Calculated properties

* Rb₂CdZnP₂ (space group Pmm2, #25): DFT (r2SCAN) density 4.03 g/cm³, energy above competing phases 15 meV/atom, cohesive energy 2.29 eV/atom
* Li₄Ni₅Al₉ (space group P3̄m1, #164): DFT-PBEsol resistivity at 300 K 7.9 μΩ cm